Calculated properties

[r2SCAN+rVV10] low-cristobalite SiO2(101) (single-silanol coverage: 4.9 nm⁻²), band of the bend of OH bonded to Si (mixed with the Si-O stretch of OH bonded to Si; one mode per cell) at the reacting site after the step O-MoCl4* + N2H4 → O-MoCl3(NHNH2)* + HCl (earlier: MoCl5 binds at O-H and loses Cl as HCl), 1.6 nm² supercell (remark: not checked against measurements; the product may have lower forms): infrared band strength per cell for out-of-plane polarisation = 26 km/mol